Calculated properties

r2SCAN+D3(BJ) predicts that Sn2S3Se (P3m1) (biaxially strained by +1% in the (0001) plane) has a strain perpendicular to the (0001) plane of -0.767 %.
HSE06 hybrid DFT gives CdZn4S2Se3 (R3m) (+2.4% biaxial strain in the (0001) plane) a strain perpendicular to the (0001) plane of -1.663 %.
r2SCAN+rVV10 predicts that InSbS2 (R3m) (-0.75% biaxial strain in the (0001) plane) has a strain perpendicular to the (0001) plane of 0.750 %.
r2SCAN+rVV10 gives MoVTe4 (P-3m1) (biaxially strained by -1% in the (0001) plane) a strain perpendicular to the (0001) plane of 0.551 %.
r2SCAN+D3(BJ) gives InSb4Te7 (P-3m1) (biaxially strained by +1.6% in the (0001) plane) a strain perpendicular to the (0001) plane of -1.934 %.
HSE06 hybrid DFT predicts that HfSn3S7Se (R3m) (biaxially strained by -0.8% in the (0001) plane) has a strain perpendicular to the (0001) plane of 0.360 %.
r2SCAN meta-GGA gives Sc3IrO6 (R-3) (biaxially strained by -1% in the (0001) plane) a strain perpendicular to the (0001) plane of 1.258 %.
r2SCAN meta-GGA predicts that Y4HfZr3O14 (R-3m) (-1.5% biaxial strain in the (0001) plane) has a strain perpendicular to the (0001) plane of 1.150 %.